Bi2Sn2Au2Pt (space group C2/m) was studied in r2SCAN, where its states at the Fermi level equals 0.35 per eV per atom. Within r2SCAN, MgTaN2 (space group P4/mmm) is found to have a states at the Fermi level of 0.17 per eV per atom. Zn5Cu4Hf (space group P4/mmm) was studied in r2SCAN, where its states at the Fermi level equals 0.35 per eV per atom. Within r2SCAN, ZnCu5Y6 (space group Cmmm) is found to have a states at the Fermi level of 0.52 per eV per atom. FeZr2Hf (space group C2/m) was studied in r2SCAN, where its states at the Fermi level equals 0.89 per eV per atom. Within r2SCAN, Sc4BSeS2 (space group I-4m2) is found to have a states at the Fermi level of 0.25 per eV per atom. Within r2SCAN+rVV10, GaBa4I2Br (space group P2/m) is found to have a states at the Fermi level of 0.37 per eV per atom. Within r2SCAN, Pt2Ir2La3Ge4 (space group Immm) is found to have a states at the Fermi level of 0.55 per eV per atom. Within r2SCAN, AlRuSc2 (space group Fm-3m) is found to have a states at the Fermi level of 0.54 per eV per atom. Within r2SCAN+rVV10, HgAg4Cl8 (space group P-1) is found to have a states at the Fermi level of 0.40 per eV per atom. Cu4Pd5Fe (space group P4/mmm) was studied in r2SCAN, where its states at the Fermi level equals 0.36 per eV per atom. Pd2CoTe6 (space group C2/m) was studied in r2SCAN+rVV10, where its states at the Fermi level equals 0.33 per eV per atom. Within r2SCAN, Au2Li (space group Cmcm) is found to have a states at the Fermi level of 0.21 per eV per atom. Within r2SCAN+rVV10, Bi2Mg (space group C2/m) is found to have a states at the Fermi level of 0.39 per eV per atom. Within r2SCAN, CuFe3Sc2 (space group P63/mmc) is found to have a states at the Fermi level of 0.70 per eV per atom. Sc3Mg2Ag4 (space group P-3m1) was studied in r2SCAN, where its states at the Fermi level equals 0.77 per eV per atom.